{"formula": "monoclinic Ba7 O32 Sn12 Sr1", "sg": "Cm", "xc": "r2SCANh", "net magnetic moment μ [μB per atom]": 0.00}
{"formula": "orthorhombic Cu1 Na1 S2", "sg": "Pnnm", "xc": "r2SCAN+rVV10", "net magnetic moment μ [μB per atom]": 0.00}
{"formula": "V3C2", "sg": "Cmcm", "xc": "DFT-r2SCAN", "net magnetic moment μ [μB per atom]": 0.00}
{"formula": "Pb27Ti2RuO33", "sg": "P1", "xc": "r2SCAN+rVV10", "remark": "the magnetic order is undecided", "net magnetic moment μ [μB per atom]": 0.03}
{"formula": "ScZr3", "sg": "Pm-3m", "xc": "r2SCAN+rVV10", "net magnetic moment μ [μB per atom]": 0.00}
{"formula": "tetragonal Ir5 Sc3 Si2", "sg": "P4/mbm", "xc": "r2SCAN+rVV10", "net magnetic moment μ [μB per atom]": 0.00}
{"formula": "orthorhombic B1 Fe1 V1", "sg": "Pnma", "xc": "DFT-r2SCAN", "net magnetic moment μ [μB per atom]": 0.63}
{"formula": "monoclinic Ga1 La1 Ni1", "sg": "P21/c", "xc": "r2SCAN+rVV10", "net magnetic moment μ [μB per atom]": 0.00}
{"formula": "NbFeSb", "sg": "F-43m", "xc": "r2SCAN+rVV10", "net magnetic moment μ [μB per atom]": 0.00}
{"formula": "antiperovskite Sm3SnN", "xc": "DFT-r2SCAN", "remark": "4f moments left out", "net magnetic moment μ [μB per atom]": 0.00}
{"formula": "cubic F2 Hg3 S2", "sg": "I213", "xc": "r2SCAN+rVV10", "net magnetic moment μ [μB per atom]": 0.00}
{"formula": "cubic ordered Zr0.75Ti0.25As", "sg": "Pm-3m", "xc": "DFT-r2SCAN", "net magnetic moment μ [μB per atom]": 0.00}